Computed values

scalar-relativistic Hartree-Fock gives a two-atom system of uncharged Cr and Ba in free space (lowest electronic state found, head-on collision, by centre-of-mass energy) (remark: not checked against measurements) a minimum internuclear distance at a collision energy of 1 eV of 2.693 Å, a minimum internuclear distance at a collision energy of 3 eV of 2.248 Å, a minimum internuclear distance at a collision energy of 10 eV of 1.813 Å, a minimum internuclear distance at a collision energy of 30 eV of 1.462 Å, a minimum internuclear distance at a collision energy of 100 eV of 1.132 Å and a minimum internuclear distance at a collision energy of 300 eV of 0.875 Å.